compound	space group	system	lab value	functional	result
K₂MgCr₂O₈·2H₂O	P-1	-	density = 2.59 g/cm³ (triclinic)	r2SCAN+rVV10	volumetric mass density 2.71 g/cm³; energy above the convex hull of competing phases -23 meV/atom; E_coh 4.48 eV atom⁻¹
CaBe₂P₂	P-3m1	-	-	DFT-r2SCAN	volumetric mass density 2.49 g/cm³; energy above the convex hull of competing phases -120 meV/atom; E_coh 4.15 eV atom⁻¹
Li3Ni2Al3O8	R-3m	-	-	DFT-r2SCAN	volumetric mass density 4.33 g/cm³; energy above the convex hull of competing phases 5 meV/atom; E_coh 5.48 eV atom⁻¹
Li₅Ba₂Zr₃N₇	R3m	-	-	DFT-r2SCAN	volumetric mass density 5.40 g/cm³; energy above the convex hull of competing phases 117 meV/atom; E_coh 4.80 eV atom⁻¹; DOS at the Fermi level 0.05 per eV per atom
La2PdSe4	P4/mmm	-	-	r2SCAN+rVV10	volumetric mass density 6.23 g/cm³; E_coh 5.12 eV atom⁻¹
CsYZnTe₃	R3m	-	CsYZnTe3 (orthorhombic, Cmcm): density = 5.229 g/cm³ (153 K, calculated from X-ray cell)	DFT-r2SCAN	volumetric mass density 5.15 g/cm³; energy above the convex hull of competing phases 63 meV/atom; E_coh 3.44 eV atom⁻¹
AgNi₃Cl₈	P2/m	-	-	r2SCAN+U	volumetric mass density 3.58 g/cm³; energy above the convex hull of competing phases 21 meV/atom
B2SeS	R-3m	-	-	r2SCAN+rVV10	volumetric mass density 3.68 g/cm³
Rh₂CrSb	I4/mmm	-	-	DFT-r2SCAN	volumetric mass density 10.34 g/cm³; energy above the convex hull of competing phases -26 meV/atom; E_coh 4.59 eV atom⁻¹; DOS at the Fermi level 0.56 per eV per atom
TaNbS	P4/nmm	-	-	r2SCAN+rVV10	volumetric mass density 9.97 g/cm³; DOS at the Fermi level 0.545 per eV per atom
Ruddlesden-Popper Ba₂SnO₄	-	-	Ba2SnO4 (I4/mmm): density = 6.4 g/cm³ (nanostructure, experimental, nanocrystalline powder, hydrostatic in toluene)	DFT-PBE	volumetric mass density 6.42 g/cm³; energy above the convex hull of competing phases -33 meV/atom; E_coh 5.11 eV atom⁻¹
AcMnPO	P4/nmm	-	-	DFT-r2SCAN	volumetric mass density 6.96 g/cm³; E_coh 5.45 eV atom⁻¹
WNBr3	Cmc21	-	-	r2SCAN+rVV10	volumetric mass density 4.91 g/cm³; energy above the convex hull of competing phases 31 meV/atom; E_coh 4.07 eV atom⁻¹
Sr₃Al₂O₅Cl₂	I4/mmm	no spin	-	DFT-r2SCAN	volumetric mass density 4.38 g/cm³; E_coh 5.59 eV atom⁻¹
CsAuBr₂	C2/c	-	-	r2SCAN+rVV10	volumetric mass density 5.59 g/cm³; E_coh 2.99 eV atom⁻¹
Mg₂PtCuIn₂	F222	-	-	DFT-PBE	volumetric mass density 7.65 g/cm³; energy above the convex hull of competing phases 24 meV/atom; E_coh 3.12 eV atom⁻¹; DOS at the Fermi level 0.37 per eV per atom
TlBiPo2	Fd-3m	-	-	r2SCAN+rVV10	volumetric mass density 9.47 g/cm³; energy above the convex hull of competing phases -7 meV/atom; E_coh 2.66 eV atom⁻¹
CoFe₃O₆	R3	-	-	DFT-PBE	volumetric mass density 5.51 g/cm³; energy above the convex hull of competing phases 43 meV/atom; E_coh 5.03 eV atom⁻¹; DOS at the Fermi level 0.11 per eV per atom
AgAuF7	Imma	-	-	DFT-PBE	volumetric mass density 4.38 g/cm³; energy above the convex hull of competing phases 5 meV/atom; E_coh 2.53 eV atom⁻¹
Cs₂MoO₃(SeO₃)	Pnma	-	-	r2SCAN+U	volumetric mass density 4.38 g/cm³; energy above the convex hull of competing phases 42 meV/atom
RbScF4	P4/mbm	-	-	r2SCAN+rVV10	volumetric mass density 3.47 g/cm³; energy above the convex hull of competing phases 39 meV/atom; E_coh 5.33 eV atom⁻¹
Cs₃TaSe₄	I-43m	no spin	-	DFT-r2SCAN	volumetric mass density 4.48 g/cm³; E_coh 3.87 eV atom⁻¹
K2FeO3	Cmcm	-	-	r2SCAN+U	volumetric mass density 2.81 g/cm³
MgNiH₃	Pm-3m	-	-	DFT-r2SCAN	volumetric mass density 3.92 g/cm³; energy above the convex hull of competing phases 32 meV/atom; E_coh 2.86 eV atom⁻¹; DOS at the Fermi level 0.12 per eV per atom